DFT results

With r²SCAN, we obtain for ZrN [No. 225] (relaxed (110)[1-10] shear, constant hydrostatic P = 4 GPa, stress and strain measured from the pressurized state) (remark: past the first instability in r2SCAN) a length of the most stretched Zr–N bond at 14% shear strain of 2.483 Å, a length of the most stretched Zr–N bond at 17.5% shear strain of 2.545 Å, a length of the most stretched Zr–N bond at 21% shear strain of 2.610 Å and a length of the most stretched Zr–N bond at 24.5% shear strain of 2.678 Å.